Simulation summary

Formula & Symmetry & Functional & Result & lab value \\
\hline
ZnGa$_{2}$SnP$_{4}$ (zinc gallium tin phosphide) & I-4 & r2SCANh & calculated smallest direct gap 1.97 eV; calculated band gap with SOC 1.83 eV; density ρ 4.36 g cm⁻³; energy above the lowest-energy combination of other phases 4 meV/atom & - \\
Cs3Li2ScCl2F6 & P-3m1 & HSE06 & calculated smallest direct gap 6.57 eV & - \\
10H-SiC & P3m1 & r2SCANh & calculated smallest direct gap 4.16 eV; density ρ 3.24 g cm⁻³; energy above the lowest-energy combination of other phases -316 meV/atom & SiC (2H wurtzite, P63mc): density = 3.2 g/cm³ (single crystal, X-ray density, X-ray diffraction); SiC (cubic, F-43m): smallest direct gap = 6.0 eV (300 K) \\
Cs2AgVSe4 & Ibam & HSE06 & calculated smallest direct gap 1.93 eV; calculated band gap with SOC 1.67 eV & - \\
MnPo & F-43m & HSE06 & calculated smallest direct gap 2.18 eV & - \\
LiLuF$_{4}$ (lithium lutetium fluoride) & P-42c & HSE06 & calculated smallest direct gap 9.66 eV & LiLuF4 (scheelite, I41/a): band gap = 10.4 eV (single crystal) \\
SnSb2F12 & Pa-3 & HSE06+D3 & calculated smallest direct gap 5.81 eV; density ρ 4.40 g cm⁻³; energy above the lowest-energy combination of other phases 52 meV/atom & - \\
ordered Hf$_{0.75}$Zr$_{0.25}$O$_{2}$ & P1 & HSE06 & calculated smallest direct gap 5.57 eV; calculated band gap with SOC 5.51 eV & - \\